First-principles data

With AM05, we obtain for neutral Ge_i in ordered Sn0.5Si2Ge1.5C in Cm (30 atoms/cell) a density of electronic states g(E) within roughly 0.4 eV on either side of the Fermi level of 0.076 states/eV per atom.